DFT results

Within ωB97X-D3(BJ), gaseous TaH (name: tantalum monohydride) (remark: a ground state's spin is unsure) is found to have a ZPE correction of 0.115 eV and a harmonic frequency of 1861 cm-1. A Ga atom (with a share of the trapped electrons; neighbours O at 1.86, 1.88 and 2.12 Å; nearest metal Zn at 2.49 Å; 1.48 Å from the defect) at an O vacancy (charge 0; the missing O was bonded to 1 Ga and 2 Zn; nearest metals Zn at 1.4 Å, Ga at 1.5 Å, Zn at 2.2 Å, Ga at 3.2 Å and Ga at 3.5 Å) in non-crystalline Ga-Zn oxide of metal composition Ga:Zn = 1:2 was studied in r²SCAN ΔSCF (remark: not checked against measurements; a learned potential made the glass), where its gallium 2p core-level binding energy minus its mean value in the film without defects equals -0.45 eV. the gas-phase dissociative electron attachment e⁻ + GaH2(NHMe) → GaH2 + NHMe⁻ was studied in PBE0-D3(BJ)//ωB97X-D3(BJ) (remark: not checked against measurements), where its reaction threshold energy from thermochemistry at 0 K equals 3.27 eV. Within r²SCAN+rVV10//rev-vdW-DF2, the reaction H2O* + O* → 2 OH* on Ni-terminated δ-Ni2Si(100) (axes b < a < c) (remark: the same calculation in rev-vdW-DF2 missed its lab check) is found to have a reaction barrier referenced to the separately adsorbed reactants of 0.45 eV.